Simulation summary

Within PBEsol, H4NF Ih (ε_biax = +1% in the (0001) plane) is found to have a calculated min. direct gap of 6.856 eV.
AlNbTiC [P-3m1] (P-3m1-type order, 17% pairs of dissimilar atoms) was studied in LDA, where its calculated VBM–CBM gap equals 0.00 eV.
AuPt2Fe [P4/mmm] (cell parameters taken from FePt2Ni) was studied in PBEsol, where its magnetic moment equals 0.94 μ_B/atom.
Within PBEsol, NbN [Fm-3m] is found to have a density ρ of 8.464 g/cm^3, a lattice constant a of 4.378 Å and an avg. NN distance at the Nb site (6 neighbors) of 2.189 Å. In the lab, it shows a density of 8.47 g/cm³ (fcc) and a = 4.388 Å (δ, NaCl type, N-deficient, NbN0.88-NbN0.98).